DFT results

We ran DFT (PBEsol) on a germanium-on-silicon substitution (GeSi) in FeMnCaSi2 (I-4m2, #119) (10% Ge doping) and found that its average DOS within approximately ±0.4 eV of the Fermi level is 0.630 states/eV per atom, its degree of spin polarisation around E_F is -29.70 %, its total spin moment m_s of the cell is 15.04 μ_B and its maximum local spin moment is 2.020 μ_B. We ran r2SCAN+SOC on Zn2Sc (P-62m, #189) and found that its average DOS within approximately ±0.4 eV of the Fermi level is 0.488 states/eV per atom.